Computed values

Within DD-RSH-CAM, interstitial B in Ga7AlAs8 [F-43m] (an ordered alloy) is found to have a d_NN(B–Ga) at q = +1 of 1.96 Å, a d_NN(B–As) at q = 0 of 1.89 Å and a d_NN(B–As) at q = -1 of 1.94 Å.